First-principles data

We ran r2SCAN+rVV10 on Bi6Sn3Te11Se (Cm) and found that its average volume per atom is 34 Å³ per atom.

We ran SevenNet-0+D3(BJ) (machine-learned potential) on LuGaO3 (lutetium gallium oxide) (Imma) and found that its average volume per atom is 11 Å³ per atom.

We ran GGA-PBEsol on Ga2Sn4BiAs (gallium tin bismuth arsenide) (P1) and found that its average volume per atom is 31 Å³ per atom.

When Ta3CrAl2C2 (tantalum chromium aluminum carbide) (P3m1) (+2% isotropic strain within the (0001) plane) is calculated with GGA-PBEsol, the average volume per atom is 14 Å³ per atom.

We ran MEAM (force field) on FeCo3 (Pmmn) (at 5 GPa) and found that its average volume per atom is 11 Å³ per atom.

We ran GGA-PBEsol on BaLi4Sb2 (barium lithium antimonide) (R-3m) and found that its average volume per atom is 24 Å³ per atom.

When intermetallic MnNi5 (P-62m) (-0.75% isotropic strain within the (0001) plane) is calculated with HSE06 hybrid DFT (remark: doubtful), the average volume per atom is 12 Å³ per atom.

When Xe (P63/mmc) (at 3 GPa) is calculated with DFT-LDA, the average volume per atom is 40 Å³ per atom.

When AuCd2InSe4 (gold cadmium indium selenide) (Cm) is calculated with GGA-PBEsol, the average volume per atom is 27 Å³ per atom.

We ran r2SCAN meta-GGA on SrYFe2O5 (strontium yttrium iron oxide) (P4/mmm) and found that its average volume per atom is 12 Å³ per atom.

We ran SOGGA on NbPd3Ge2 (niobium palladium germanide) (P6_3/mmc) and found that its average volume per atom is 15 Å³ per atom.

We ran HSE06 hybrid DFT on ordered AlP0.625As0.375 (Pm) and found that its average volume per atom is 21 Å³ per atom.